DFT results

Within r²SCAN, IrYSr2O6 in P21/c is found to have a field gradient Vzz (Ir) of -8.68 ×10²¹ V/m², a field gradient's asymmetry (Ir) of 0.88, a quadrupole coupling size (Ir) of 171 MHz and a highest NQR line (Ir) of 96.0 MHz.
HgRuTh in Cmcm was studied in r²SCAN, where its field gradient Vzz (Th) equals -23.1 ×10²¹ V/m², its field gradient's asymmetry (Th) equals 0.40, its quadrupole coupling size (Th) equals 1739 MHz and its highest NQR line (Th) equals 507 MHz.
Within r2SCAN+rVV10, IrSbXeF12 in Cc is found to have a field gradient Vzz (Ir) of 19.5 ×10²¹ V/m², a field gradient's asymmetry (Ir) of 0.67, a quadrupole coupling size (Ir) of 384 MHz and a highest NQR line (Ir) of 206 MHz.
Al2PtIrCa in P4/nmm was studied in r²SCAN, where its field gradient Vzz (Ir) equals 30.8 ×10²¹ V/m² and its field gradient's asymmetry (Ir) equals 0.00.
IrRh2O6 in Pnnm was studied in r²SCAN, where its field gradient Vzz (Ir) equals -26.9 ×10²¹ V/m², its field gradient's asymmetry (Ir) equals 0.88, its quadrupole coupling size (Ir) equals 531 MHz and its highest NQR line (Ir) equals 298 MHz.
Au2AgMg2 in C2/m was studied in r²SCAN, where its field gradient Vzz (Au) equals 3.56 ×10²¹ V/m², its field gradient's asymmetry (Au) equals 0.75, its quadrupole coupling size (Au) equals 47.0 MHz and its highest NQR line (Au) equals 25.6 MHz.
Within r²SCAN, IrCoMg2Ge2 in Ibam is found to have a field gradient Vzz (Ir) of 12.6 ×10²¹ V/m², a field gradient's asymmetry (Ir) of 0.15, a quadrupole coupling size (Ir) of 249 MHz and a highest NQR line (Ir) of 125 MHz.
Within r²SCAN, IrK3F7 in Cm is found to have a field gradient Vzz (Ir) of -40.8 ×10²¹ V/m², a field gradient's asymmetry (Ir) of 0.15, a quadrupole coupling size (Ir) of 805 MHz and a highest NQR line (Ir) of 404 MHz.
AuCsPo in Pmma was studied in r2SCAN+rVV10, where its field gradient Vzz (Au) equals -38.6 ×10²¹ V/m² and its field gradient's asymmetry (Au) equals 0.50.
Within r²SCAN, Mg2Au2Zn in P4/mbm is found to have a field gradient Vzz (Au) of 6.53 ×10²¹ V/m² and a field gradient's asymmetry (Au) of 0.32.
Au2Pd5Te in I4/mmm was studied in r²SCAN, where its field gradient Vzz (Au) equals 3.26 ×10²¹ V/m², its field gradient's asymmetry (Au) equals 0.00, its quadrupole coupling size (Au) equals 43.2 MHz and its highest NQR line (Au) equals 21.6 MHz.
Within r²SCAN, AlAuCa2 in Amm2 is found to have a field gradient Vzz (Au) of -22.8 ×10²¹ V/m², a field gradient's asymmetry (Au) of 0.64, a quadrupole coupling size (Au) of 301 MHz and a highest NQR line (Au) of 161 MHz.